| Formula | Space group | Functional | Volume [Å³/atom] |
|---|---|---|---|
| Ge5Si | P-4m2, no. 115 | PBEsol | 22.3 |
| SSe2Zn3 | P3m1, no. 156 | AM05 | 21.5 |